Calculations on a slab model of the antipolar orthorhombic Pbca ZrO<sub>2</sub> (201) surface (free-standing, 12 cation layers) (indexed on a 10.1 × 5.3 × 5.1 Å cell, bare) with r2SCAN+rVV10 (remark: not checked against measurements) yield an ECN of cation layer 1 from each surface, averaged over the two sides of 4.8, an ECN of cation layer 2 from each surface, averaged over the two sides of 6.5, an ECN of cation layer 3 from each surface, averaged over the two sides of 6.8, an ECN of cation layer 4 from each surface, averaged over the two sides of 6.8, an ECN of cation layer 5 from each surface, averaged over the two sides of 6.8 and an ECN of cation layer 6 from each surface, averaged over the two sides of 6.9.